compound, symmetry, method, imaginary part of the interband dielectric function at 0.5 eV, imaginary part of the interband dielectric function at 0.75 eV, imaginary part of the interband dielectric function at 1 eV, imaginary part of the interband dielectric function at 1.25 eV, imaginary part of the interband dielectric function at 1.5 eV, imaginary part of the interband dielectric function at 2 eV
Sc2Pt2Ga3Si, Cm, DFT-r2SCAN, 30, 29, 22, 24, 25, 23